DFT results

We ran DFT-PBEsol on Ge2HfN4 [No. 6] and found that its electron effective mass is 0.30 m_e.

When alpha-Si3N4 [P31c] is calculated with GFN1-xTB (tight binding), the electron effective mass is 0.88 m_e. As measured, Si3N4 (amorphous) has an electron mass of 0.5 m_e (film, approximate value).

When gahnite (ZnAl2O4) is calculated with revPBE, the electron effective mass is 0.34 m_e.

We ran DFT (r2SCAN) on SiO2 [No. 139] (+1.5% biaxial strain in the (001) plane, other dimensions held) and found that its electron effective mass is 0.60 m_e. Measurements on SiO2 (amorphous) find an electron mass of 0.5 m_e (film, tunnelling effective mass, thermally grown thin oxide, Fowler-Nordheim tunnelling).

We ran PBEsol+U on CaPbTi2O6 [No. 123] (remark: doubtful) and found that its electron effective mass is 0.67 m_e.

When fluorite CdF2 [No. 225] (-1.5% uniaxial strain along [110]) is calculated with vdW-DF-C09, the electron effective mass is 0.36 m_e. In the lab, unstrained CdF2 (Fm-3m) shows an electron mass of 0.4 m_e.

When Ba3ZrPbSnO9 [No. 38] is calculated with DFT-PBE, the electron effective mass is 0.25 m_e.

When Cd3Ga2SnO8 [No. 8] is calculated with DFT-PBE, the electron effective mass is 0.13 m_e.

When CaSb2TiS6 [No. 146] is calculated with PBEsol+U, the electron effective mass is 1.46 m_e.

We ran DFT (LDA) on SnSi4C5 [No. 119] (+1.5% biaxial strain in the (100) plane) and found that its electron effective mass is 0.30 m_e.

When Li4AsH [I41/a] is calculated with revPBE, the electron effective mass is 0.33 m_e.

When KAuS [No. 63] (-2.4% uniaxial strain along [001]) is calculated with AM05, the electron effective mass is 0.49 m_e.